First-principles data

orthorhombic Ag3Ba4Mg [#25] / r2SCAN / width of the energy range where the principal components of Re ε differ in sign: 0.00 eV / average interband ε₂ between 800 and 2500 nm: 32
orthorhombic Al3Au2HfIrTi2 [#38] / r2SCAN / width of the energy range where the principal components of Re ε differ in sign: 0.00 eV / average interband ε₂ between 800 and 2500 nm: 34
BaCu4SbP2 [P4/mmm] / r2SCAN / width of the energy range where the principal components of Re ε differ in sign: 0.00 eV / average interband ε₂ between 800 and 2500 nm: 21
monoclinic Au2In4Yb [#11] / r2SCAN / width of the energy range where the principal components of Re ε differ in sign: 0.00 eV / average interband ε₂ between 800 and 2500 nm: 44
monoclinic BaInNi [#12] / r2SCAN / width of the energy range where the principal components of Re ε differ in sign: 0.00 eV / average interband ε₂ between 800 and 2500 nm: 30
BaAuInAl2 [I4mm] / r2SCAN / width of the energy range where the principal components of Re ε differ in sign: 0.00 eV / average interband ε₂ between 800 and 2500 nm: 24
tetragonal CuNbPd [#107] / r2SCAN / width of the energy range where the principal components of Re ε differ in sign: 0.00 eV / average interband ε₂ between 800 and 2500 nm: 54
orthorhombic PdRh5 [#65] / r2SCAN / width of the energy range where the principal components of Re ε differ in sign: 0.00 eV / average interband ε₂ between 800 and 2500 nm: 82
Zr8Pd3In [P4/mmm] / r2SCAN / width of the energy range where the principal components of Re ε differ in sign: 0.00 eV / average interband ε₂ between 800 and 2500 nm: 37
YAg8In3 [P3m1] / r2SCAN / width of the energy range where the principal components of Re ε differ in sign: 0.00 eV / average interband ε₂ between 800 and 2500 nm: 83
orthorhombic In6Ir5 [#71] / r2SCAN / width of the energy range where the principal components of Re ε differ in sign: 0.00 eV / average interband ε₂ between 800 and 2500 nm: 30
tetragonal Nb4PtTa5 [#123] / r2SCAN / width of the energy range where the principal components of Re ε differ in sign: 0.00 eV / average interband ε₂ between 800 and 2500 nm: 51
orthorhombic CaCu3La [#63] / r2SCAN / width of the energy range where the principal components of Re ε differ in sign: 0.00 eV / average interband ε₂ between 800 and 2500 nm: 45
monoclinic Ir2NiZn [#12] / r2SCAN / width of the energy range where the principal components of Re ε differ in sign: 0.00 eV / average interband ε₂ between 800 and 2500 nm: 58
orthorhombic Au5CuLa6 [#71] / r2SCAN / width of the energy range where the principal components of Re ε differ in sign: 0.00 eV / average interband ε₂ between 800 and 2500 nm: 22
hexagonal Pd3Sc2Si [#194] / r2SCAN / width of the energy range where the principal components of Re ε differ in sign: 0.00 eV / average interband ε₂ between 800 and 2500 nm: 42